{"compound": "Au5AlSn", "space_group": "C2/c", "method": "r²SCAN", "electrons per atom (filled shells, Au 5d)": 9.7, "band centre from the Fermi level (filled shells, Au 5d) [eV]": -4.70, "electrons per atom (filled shells, Al 3p)": 2.2, "band centre from the Fermi level (filled shells, Al 3p) [eV]": -4.17, "electrons per atom (filled shells, Sn 5s)": 1.6, "band centre from the Fermi level (filled shells, Sn 5s) [eV]": -7.35}
{"compound": "57R-CSi", "method": "r²SCAN", "electrons per atom (filled shells, Si 3p)": 2.0, "electrons per atom (filled shells, C 2p)": 3.8, "band centre from the valence band top (filled shells, C 2p) [eV]": -3.66}
{"compound": "NaLi2RuH5", "space_group": "Immm", "method": "r²SCAN", "electrons per atom (filled shells, Ru 4d)": 7.7, "band centre from the valence band top (filled shells, Ru 4d) [eV]": -1.55, "electrons per atom (filled shells, H 1s)": 1.3, "band centre from the valence band top (filled shells, H 1s) [eV]": -3.91}
{"compound": "VPd9In2", "space_group": "P4/mmm", "method": "r²SCAN", "electrons per atom (filled shells, In 5p)": 1.9, "band centre from the Fermi level (filled shells, In 5p) [eV]": -3.69}
{"compound": "Sr2NiSbO6", "space_group": "I4/m", "method": "r²SCAN+U", "electrons per atom (filled shells, O 2p)": 5.2, "band centre from the valence band top (filled shells, O 2p) [eV]": -2.19}
{"compound": "tetragonal Mn2NiGa", "space_group": "I-4m2", "method": "r²SCAN", "electrons per atom (filled shells, Ga 4p)": 2.9, "band centre from the Fermi level (filled shells, Ga 4p) [eV]": -3.77}
{"compound": "K2ZnCr4O14·2H2O", "space_group": "P-1, no. 2", "method": "r²SCAN", "electrons per atom (filled shells, O 2p)": 4.7, "band centre from the valence band top (filled shells, O 2p) [eV]": -2.19, "electrons per atom (filled shells, H 1s)": 0.3, "band centre from the valence band top (filled shells, H 1s) [eV]": -6.58}
{"compound": "GeMnO4Zn", "space_group": "Pnma, no. 62", "method": "r²SCAN+U", "electrons per atom (filled shells, Zn 3d)": 9.9, "band centre from the valence band top (filled shells, Zn 3d) [eV]": -5.27, "electrons per atom (filled shells, Mn 3d)": 5.2, "band centre from the valence band top (filled shells, Mn 3d) [eV]": -2.07, "electrons per atom (filled shells, Ge 4s)": 0.5, "band centre from the valence band top (filled shells, Ge 4s) [eV]": -8.11}
{"compound": "VCu6Zn5", "space_group": "Cmmm", "method": "r²SCAN", "electrons per atom (filled shells, V 3d)": 4.1, "band centre from the Fermi level (filled shells, V 3d) [eV]": -1.71, "electrons per atom (filled shells, Cu 3d)": 9.8, "band centre from the Fermi level (filled shells, Cu 3d) [eV]": -3.45, "electrons per atom (filled shells, Zn 3d)": 10, "band centre from the Fermi level (filled shells, Zn 3d) [eV]": -7.72}
{"compound": "B4Rh4Tb", "space_group": "P4_2/nmc, no. 137", "method": "r²SCAN", "electrons per atom (filled shells, Tb 5d)": 2.0, "band centre from the Fermi level (filled shells, Tb 5d) [eV]": -3.60, "electrons per atom (filled shells, Rh 4d)": 8.1, "band centre from the Fermi level (filled shells, Rh 4d) [eV]": -3.57, "electrons per atom (filled shells, B 2p)": 2.4, "band centre from the Fermi level (filled shells, B 2p) [eV]": -4.74}
{"compound": "RuScSn4", "space_group": "I4/mcm, no. 140", "method": "r²SCAN", "electrons per atom (filled shells, Sc 3d)": 1.9, "band centre from the Fermi level (filled shells, Sc 3d) [eV]": -2.25, "electrons per atom (filled shells, Ru 4d)": 7.5, "band centre from the Fermi level (filled shells, Ru 4d) [eV]": -2.60, "electrons per atom (filled shells, Sn 5s)": 1.5, "band centre from the Fermi level (filled shells, Sn 5s) [eV]": -7.47}
{"compound": "HT-GePtTi", "space_group": "Pnma, no. 62", "method": "r²SCAN", "electrons per atom (filled shells, Ti 3d)": 2.9, "band centre from the Fermi level (filled shells, Ti 3d) [eV]": -1.95, "electrons per atom (filled shells, Pt 5d)": 9.0, "band centre from the Fermi level (filled shells, Pt 5d) [eV]": -4.30, "electrons per atom (filled shells, Ge 4s)": 1.4, "band centre from the Fermi level (filled shells, Ge 4s) [eV]": -9.91}